Relaxed structures from a DFT study of Mo on Si's site at the 30° Shockley partial in Si (Fd-3m)

They can include metastable forms and reference structures, such as a clean host or a free molecule. Learned potentials proposed many of the starting structures, and made any amorphous part.

The defect in the dipole's cell (MoSi575, charge -1, net moment 1 μB), relaxed in r2SCAN:
576
Lattice="20.5541 -18.8822 0.9265 19.5229 18.8822 -0.7957 0 0 15.3992" pbc="T T T"
Si 11.989 9.029 -0.316
Si 27.571 9.816 -0.262
Si 25.389 6.667 -0.166
Si 25.364 9.016 -0.182
Si 14.23 9.81 -0.206
Si 14.251 12.177 -0.189
Si 16.553 3.531 -0.08
Si 23.238 3.527 -0.058
Si 16.5 5.887 -0.149
Si 23.178 5.879 -0.118
Si 18.726 6.667 -0.12
Si 18.705 9.024 -0.139
Si 20.929 9.806 -0.134
Si 20.936 12.163 -0.109
Si 23.156 12.948 -0.134
Si 16.492 12.955 -0.121
Si 16.546 15.316 -0.053
Si 23.189 15.305 -0.071
Si 21.029 2.74 -0.036
Si 18.789 16.105 -0.024
Si 12.381 -0.412 0.142
Si 18.93 -0.397 0.091
Si 25.783 -0.364 0.108
Si 14.553 0.388 0.073
Si 21.139 0.386 0.08
Si 28.062 0.426 0.141
Si 12.423 -2.78 0.265
Si 25.796 -2.72 0.281
Si 28.086 -6.663 0.411
Si 10.288 -6.036 0.432
Si 10.284 -3.727 0.434
Si 30.312 -5.838 0.512
Si 30.318 -3.451 0.472
Si 8.049 -6.732 0.555
Si 5.874 -2.774 0.667
Si 32.583 -2.726 0.758
Si 5.947 -0.393 0.843
Si 3.781 0.408 0.934
Si 32.647 -0.387 1.107
Si 39.518 -0.408 1.068
Si 37.318 0.394 1.111
Si 4.059 2.762 1.157
Si 6.328 3.528 1.24
Si 6.374 5.893 1.317
Si 33.093 3.612 1.387
Si 30.87 2.877 1.468
Si 33.138 5.951 1.457
Si 8.623 6.646 1.519
Si 28.713 6.695 1.617
Si 28.694 9.038 1.635
Si 10.872 9.841 1.582
Si 9.184 -0.625 1.715
Si 10.95 2.693 1.68
Si 13.135 5.879 1.682
Si 26.514 5.884 1.746
Si 15.354 9.03 1.734
Si 13.174 3.515 1.764
Si 26.57 3.531 1.806
Si 19.845 5.879 1.814
Si 15.367 6.668 1.759
Si 22.063 6.662 1.805
Si 22.038 9.015 1.787
Si 17.587 9.81 1.782
Si 24.254 9.797 1.751
Si 24.253 12.146 1.772
Si 17.601 12.17 1.806
Si 19.831 12.953 1.824
Si 17.685 2.742 1.867
Si 24.369 2.74 1.866
Si 19.903 3.524 1.875
Si 19.879 15.311 1.892
Si 22.106 16.105 1.877
Si 15.604 -0.401 2.045
Si 22.305 -0.398 1.992
Si 11.245 0.366 2.038
Si 17.811 0.39 2.01
Si 24.519 0.386 1.966
Si 17.95 -16.117 2.081
Si 20.179 -15.32 2.069
Si 20.237 -12.961 2.144
Si 20.19 -3.532 2.118
Si 15.729 -2.755 2.13
Si 22.409 -2.75 2.128
Si 15.822 -12.152 2.188
Si 22.468 -12.174 2.163
Si 15.825 -9.804 2.221
Si 22.493 -9.811 2.196
Si 18.04 -9.022 2.187
Si 24.728 -9.024 2.245
Si 18.022 -6.67 2.178
Si 24.734 -6.654 2.229
Si 13.572 -5.907 2.24
Si 20.239 -5.886 2.171
Si 13.53 -3.554 2.192
Si 26.974 -3.464 2.235
Si 29.367 -0.182 2.175
Si 11.388 -9.068 2.343
Si 26.969 -5.846 2.309
Si 9.168 -2.884 2.325
Si 29.206 -2.579 2.339
Si 29.198 -9.854 2.405
Si 11.376 -6.729 2.367
Si 31.439 -6.659 2.469
Si 6.941 -5.958 2.496
Si 6.959 -3.619 2.541
Si 33.686 -5.896 2.646
Si 33.711 -3.526 2.698
Si 7.251 0.364 2.692
Si 35.977 -2.776 2.799
Mo 31.518 1.006 2.768
Si 2.708 -0.407 2.851
Si 0.515 0.398 2.899
Si 36.173 -0.413 3.01
Si 33.992 0.406 3.034
Si 7.475 2.705 3.148
Si 34.153 2.789 3.296
Si 32.029 6.701 3.409
Si 9.746 3.431 3.536
Si 29.82 3.593 3.488
Si 9.751 5.823 3.478
Si 29.813 5.933 3.53
Si 11.989 9.03 3.534
Si 11.987 6.648 3.58
Si 14.227 9.818 3.645
Si 27.583 9.807 3.579
Si 14.32 2.735 3.73
Si 27.658 2.739 3.743
Si 16.495 5.882 3.701
Si 23.187 5.878 3.727
Si 18.722 6.664 3.73
Si 25.398 6.668 3.675
Si 18.705 9.022 3.709
Si 25.37 9.019 3.664
Si 20.93 9.806 3.714
Si 14.242 12.189 3.661
Si 20.942 12.164 3.737
Si 23.165 12.949 3.712
Si 16.485 12.96 3.73
Si 21.035 2.739 3.808
Si 16.547 3.524 3.77
Si 23.244 3.524 3.783
Si 16.531 15.322 3.8
Si 23.211 15.308 3.773
Si 18.774 16.108 3.827
Si 18.969 -0.397 3.925
Si 25.583 -0.396 3.931
Si 21.176 0.387 3.908
Si 27.78 0.374 3.856
Si 21.267 -16.116 3.986
Si 16.858 -15.312 4.023
Si 23.511 -15.322 4.014
Si 19.063 -2.751 4.031
Si 12.23 -0.43 4.047
Si 14.444 0.385 3.951
Si 16.908 -12.957 4.099
Si 23.572 -12.963 4.091
Si 19.13 -12.173 4.077
Si 19.144 -9.815 4.109
Si 21.369 -9.033 4.117
Si 21.356 -6.676 4.104
Si 16.904 -5.894 4.104
Si 23.582 -5.895 4.135
Si 16.854 -3.541 4.054
Si 23.541 -3.539 4.073
Si 12.417 -2.776 4.122
Si 25.762 -2.745 4.113
Si 25.814 -12.187 4.158
Si 12.505 -9.847 4.236
Si 25.843 -9.819 4.183
Si 14.71 -9.036 4.157
Si 14.694 -6.685 4.152
Si 28.082 -9.037 4.301
Si 28.094 -6.657 4.259
Si 10.245 -5.916 4.288
Si 10.226 -3.555 4.296
Si 30.339 -3.448 4.298
Si 8.046 -6.728 4.402
Si 30.329 -5.836 4.364
Si 5.915 -2.793 4.508
Si 32.616 -2.739 4.642
Si 6.127 -0.431 4.63
Si 3.917 0.391 4.736
Si 39.454 -0.403 4.928
Si 32.882 -0.411 4.983
Si 37.247 0.398 4.982
Si 4.078 2.755 4.995
Si 30.774 0.502 5.067
Si 6.342 3.519 5.072
Si 6.382 5.888 5.158
Si 33.109 3.61 5.261
Si 33.127 5.948 5.322
Si 30.921 2.813 5.406
Si 8.629 6.646 5.363
Si 10.874 9.842 5.434
Si 10.923 2.679 5.545
Si 13.127 5.867 5.535
Si 28.709 6.692 5.478
Si 28.692 9.036 5.488
Si 13.16 3.499 5.618
Si 26.544 3.541 5.65
Si 26.504 5.892 5.599
Si 15.361 6.66 5.608
Si 22.065 6.66 5.649
Si 15.353 9.025 5.58
Si 22.038 9.014 5.634
Si 17.587 9.806 5.629
Si 24.254 9.794 5.598
Si 24.249 12.143 5.625
Si 17.604 12.167 5.649
Si 17.689 2.742 5.712
Si 24.349 2.74 5.722
Si 19.906 3.524 5.721
Si 19.848 5.879 5.66
Si 19.835 12.953 5.668
Si 19.886 15.311 5.731
Si 22.115 16.107 5.715
Si 15.638 -0.402 5.849
Si 17.837 0.39 5.83
Si 24.467 0.387 5.844
Si 17.93 -16.117 5.933
Si 20.164 -15.323 5.921
Si 22.266 -0.401 5.865
Si 28.822 -0.422 5.859
Si 20.227 -12.965 5.995
Si 15.817 -12.161 6.043
Si 22.458 -12.179 6.015
Si 22.481 -9.821 6.046
Si 18.036 -9.027 6.04
Si 18.016 -6.674 6.032
Si 20.234 -5.892 6.023
Si 13.536 -3.558 6.039
Si 20.183 -3.536 5.97
Si 15.734 -2.756 5.971
Si 22.401 -2.755 5.978
Si 11.094 0.347 5.988
Si 15.82 -9.811 6.074
Si 24.714 -9.043 6.097
Si 24.707 -6.682 6.077
Si 13.576 -5.911 6.081
Si 26.901 -3.538 6.08
Si 11.387 -9.073 6.165
Si 11.379 -6.736 6.166
Si 26.938 -5.898 6.157
Si 29.131 -2.739 6.168
Si 29.2 -9.853 6.253
Si 31.443 -6.658 6.324
Si 6.936 -5.961 6.348
Si 9.144 -2.874 6.302
Si 6.942 -3.623 6.419
Si 33.689 -5.897 6.513
Si 33.727 -3.529 6.583
Si 2.76 -0.404 6.641
Si 7.092 0.394 6.642
Si 35.986 -2.762 6.665
Si 0.561 0.397 6.697
Si 36.129 -0.395 6.908
Si 9.142 -0.621 6.957
Si 33.921 0.438 6.978
Si 7.447 2.724 7.016
Si 34.156 2.793 7.158
Si 9.745 5.829 7.331
Si 32.02 6.719 7.267
Si 9.732 3.441 7.391
Si 29.827 3.563 7.378
Si 29.817 5.916 7.388
Si 11.984 6.648 7.43
Si 11.991 9.027 7.384
Si 27.571 9.814 7.42
Si 16.502 5.885 7.548
Si 25.386 6.668 7.527
Si 25.363 9.017 7.514
Si 14.232 9.808 7.494
Si 14.256 12.176 7.51
Si 14.334 2.734 7.577
Si 27.644 2.764 7.581
Si 16.555 3.528 7.617
Si 23.23 3.526 7.638
Si 23.176 5.879 7.578
Si 18.727 6.665 7.578
Si 18.706 9.023 7.558
Si 20.93 9.805 7.563
Si 20.936 12.163 7.587
Si 23.156 12.948 7.562
Si 16.498 12.954 7.576
Si 16.555 15.314 7.644
Si 23.19 15.305 7.625
Si 21.022 2.738 7.662
Si 18.797 16.105 7.673
Si 21.277 -16.118 7.825
Si 12.384 -0.413 7.842
Si 18.926 -0.399 7.788
Si 25.583 -0.402 7.788
Si 14.558 0.387 7.772
Si 21.133 0.384 7.773
Si 27.768 0.415 7.758
Si 16.858 -15.316 7.887
Si 23.52 -15.327 7.852
Si 23.576 -12.967 7.934
Si 19.128 -12.175 7.93
Si 16.846 -3.538 7.906
Si 23.53 -3.541 7.926
Si 19.055 -2.752 7.884
Si 16.905 -12.959 7.954
Si 25.82 -12.197 8.004
Si 19.143 -9.818 7.961
Si 25.842 -9.828 8.032
Si 14.705 -9.034 8.009
Si 21.367 -9.035 7.968
Si 14.684 -6.684 8.005
Si 21.353 -6.678 7.956
Si 16.895 -5.892 7.956
Si 23.579 -5.898 7.987
Si 12.424 -2.78 7.964
Si 25.753 -2.754 7.971
Si 12.489 -9.818 8.09
Si 28.085 -6.665 8.111
Si 10.288 -6.037 8.129
Si 10.284 -3.728 8.132
Si 28.081 -9.045 8.152
Si 8.049 -6.734 8.245
Si 30.322 -5.843 8.215
Si 30.322 -3.454 8.165
Si 5.874 -2.772 8.361
Si 32.595 -2.713 8.507
Si 5.946 -0.391 8.535
Si 3.78 0.409 8.624
Si 39.543 -0.408 8.749
Si 37.351 0.396 8.793
Si 32.81 -0.364 8.931
Si 4.059 2.763 8.853
Si 6.329 3.528 8.938
Si 6.374 5.892 9.017
Si 33.108 3.61 9.123
Si 33.128 5.948 9.17
Si 8.624 6.645 9.219
Si 30.898 2.872 9.33
Si 28.693 6.728 9.308
Si 28.684 9.063 9.327
Si 10.875 9.838 9.282
Si 9.182 -0.624 9.413
Si 10.95 2.692 9.38
Si 13.136 5.877 9.381
Si 26.501 5.899 9.448
Si 15.358 9.024 9.431
Si 24.253 9.798 9.448
Si 13.175 3.514 9.463
Si 26.543 3.546 9.511
Si 19.845 5.879 9.513
Si 15.369 6.663 9.457
Si 22.062 6.662 9.504
Si 22.037 9.015 9.486
Si 17.589 9.807 9.479
Si 24.251 12.148 9.47
Si 17.605 12.167 9.504
Si 19.835 12.952 9.522
Si 17.684 2.742 9.568
Si 24.346 2.744 9.569
Si 19.901 3.523 9.576
Si 19.886 15.309 9.59
Si 22.111 16.105 9.575
Si 15.609 -0.4 9.747
Si 22.263 -0.401 9.708
Si 28.821 -0.38 9.717
Si 11.245 0.366 9.736
Si 17.818 0.389 9.715
Si 24.459 0.39 9.693
Si 17.961 -16.118 9.781
Si 20.185 -15.321 9.768
Si 20.237 -12.964 9.843
Si 20.181 -3.537 9.82
Si 15.731 -2.754 9.83
Si 22.398 -2.755 9.832
Si 15.818 -12.158 9.895
Si 22.467 -12.18 9.863
Si 15.82 -9.809 9.924
Si 22.485 -9.82 9.895
Si 18.036 -9.027 9.889
Si 24.718 -9.042 9.946
Si 18.016 -6.674 9.879
Si 24.708 -6.679 9.928
Si 13.572 -5.905 9.94
Si 20.233 -5.891 9.873
Si 13.531 -3.552 9.891
Si 26.901 -3.528 9.936
Si 11.386 -9.061 10.044
Si 26.939 -5.892 10.01
Si 9.168 -2.884 10.022
Si 29.125 -2.71 10.025
Si 30.891 0.613 9.957
Si 29.199 -9.854 10.106
Si 11.375 -6.724 10.067
Si 31.448 -6.662 10.17
Si 6.94 -5.955 10.188
Si 6.957 -3.617 10.236
Si 33.698 -5.904 10.351
Si 33.739 -3.537 10.415
Si 7.247 0.363 10.39
Si 36.009 -2.774 10.502
Si 2.718 -0.408 10.545
Si 0.53 0.398 10.591
Si 36.288 -0.418 10.712
Si 34.123 0.383 10.78
Si 7.473 2.703 10.847
Si 34.197 2.763 10.992
Si 32.028 6.719 11.116
Si 9.745 3.43 11.235
Si 29.792 3.722 11.217
Si 9.751 5.822 11.178
Si 29.787 6.031 11.235
Si 11.991 9.026 11.235
Si 11.987 6.646 11.279
Si 14.231 9.807 11.342
Si 27.574 9.827 11.273
Si 14.32 2.735 11.431
Si 27.657 2.771 11.434
Si 16.496 5.881 11.401
Si 23.182 5.881 11.43
Si 18.723 6.664 11.43
Si 25.391 6.674 11.381
Si 18.706 9.022 11.409
Si 25.366 9.025 11.365
Si 20.93 9.806 11.414
Si 14.252 12.173 11.36
Si 20.942 12.164 11.438
Si 23.166 12.95 11.413
Si 16.493 12.952 11.43
Si 21.03 2.74 11.513
Si 16.547 3.524 11.471
Si 23.236 3.527 11.492
Si 16.546 15.311 11.502
Si 23.211 15.308 11.474
Si 18.786 16.105 11.527
Si 18.971 -0.394 11.64
Si 21.179 0.389 11.638
Si 27.719 0.406 11.624
Si 21.275 -16.117 11.684
Si 16.88 -15.315 11.729
Si 23.516 -15.323 11.713
Si 19.064 -2.749 11.737
Si 12.229 -0.428 11.746
Si 25.544 -0.393 11.656
Si 14.444 0.385 11.651
Si 16.916 -12.958 11.801
Si 23.574 -12.963 11.791
Si 19.135 -12.172 11.777
Si 19.146 -9.815 11.81
Si 21.37 -9.032 11.817
Si 21.354 -6.675 11.806
Si 16.907 -5.89 11.806
Si 23.58 -5.895 11.839
Si 16.855 -3.538 11.756
Si 23.533 -3.538 11.779
Si 12.417 -2.774 11.821
Si 25.753 -2.743 11.828
Si 25.816 -12.188 11.859
Si 12.509 -9.832 11.938
Si 25.843 -9.82 11.884
Si 14.714 -9.027 11.859
Si 14.696 -6.678 11.853
Si 28.083 -9.039 12.003
Si 28.093 -6.659 11.96
Si 10.243 -5.91 11.987
Si 10.224 -3.551 11.995
Si 30.344 -3.449 12.006
Si 8.04 -6.714 12.098
Si 30.331 -5.838 12.058
Si 5.916 -2.796 12.208
Si 32.633 -2.731 12.336
Si 6.123 -0.432 12.332
Si 3.913 0.389 12.44
Si 30.951 0.607 12.421
Si 39.499 -0.408 12.633
Si 33.014 -0.4 12.692
Si 37.313 0.395 12.689
Si 4.078 2.754 12.696
Si 6.342 3.518 12.773
Si 33.142 3.609 12.946
Si 6.382 5.887 12.859
Si 30.939 2.872 13.035
Si 33.143 5.948 13.014
Si 8.629 6.645 13.064
Si 10.873 9.843 13.131
Si 10.922 2.679 13.245
Si 13.126 5.867 13.235
Si 28.686 6.753 13.183
Si 28.681 9.081 13.189
Si 13.159 3.499 13.318
Si 26.503 5.897 13.303
Si 15.361 6.659 13.309
Si 15.353 9.023 13.281
Si 22.037 9.015 13.337
Si 17.587 9.805 13.33
Si 24.253 9.796 13.302
Si 24.248 12.145 13.327
Si 17.689 2.744 13.415
Si 24.354 2.742 13.424
Si 19.905 3.526 13.425
Si 26.547 3.541 13.362
Si 19.847 5.881 13.363
Si 22.064 6.663 13.354
Si 17.605 12.166 13.354
Si 19.836 12.952 13.371
Si 19.887 15.31 13.436
Si 22.116 16.106 13.418
Si 29.026 -0.33 13.483
Si 17.833 0.392 13.537
Si 17.956 -16.119 13.637
Si 20.181 -15.319 13.622
Si 15.636 -0.4 13.552
Si 22.302 -0.394 13.593
Si 24.518 0.393 13.605
Si 20.236 -12.961 13.695
Si 15.827 -12.153 13.74
Si 22.465 -12.173 13.716
Si 22.489 -9.812 13.746
Si 18.042 -9.022 13.74
Si 18.021 -6.669 13.734
Si 20.24 -5.886 13.727
Si 13.536 -3.554 13.739
Si 20.19 -3.53 13.674
Si 15.734 -2.753 13.672
Si 22.41 -2.748 13.69
Si 11.091 0.347 13.687
Si 15.826 -9.804 13.773
Si 24.722 -9.03 13.797
Si 24.721 -6.665 13.778
Si 13.577 -5.905 13.781
Si 26.933 -3.501 13.783
Si 11.387 -9.06 13.865
Si 11.379 -6.726 13.866
Si 26.955 -5.872 13.856
Si 29.168 -2.68 13.862
Si 29.2 -9.854 13.954
Si 31.441 -6.657 14.024
Si 9.143 -2.874 14.003
Si 6.935 -5.961 14.053
Si 6.942 -3.623 14.122
Si 33.693 -5.91 14.2
Si 33.733 -3.549 14.268
Si 7.088 0.392 14.345
Si 35.991 -2.769 14.356
Si 2.76 -0.405 14.353
Si 0.562 0.396 14.417
Si 36.171 -0.406 14.59
Si 9.14 -0.621 14.658
Si 33.973 0.393 14.715
Si 7.445 2.722 14.718
Si 34.167 2.759 14.85
Si 29.813 3.623 14.979
Si 9.744 5.828 15.031
Si 32.033 6.729 14.956
Si 9.731 3.44 15.092
Si 29.822 5.958 15.054
Si 11.983 6.649 15.13
Si 14.333 2.735 15.277
Si 27.676 2.746 15.27
Si 21.28 -16.117 15.53
Si 16.857 -15.321 15.578
Si 23.522 -15.326 15.556
Si 23.577 -12.966 15.635
Si 19.131 -12.172 15.628
Si 16.847 -3.535 15.606
Si 23.565 -3.517 15.628
Si 19.057 -2.749 15.585
Si 16.911 -12.962 15.651
Si 25.819 -12.195 15.704
Si 19.151 -9.813 15.66
Si 25.843 -9.825 15.732
Si 14.71 -9.027 15.707
Si 21.375 -9.025 15.668
Si 14.686 -6.679 15.704
Si 21.369 -6.666 15.656
Si 16.898 -5.888 15.656
Si 23.598 -5.878 15.689
Si 12.496 -9.811 15.785
Si 28.079 -9.042 15.852
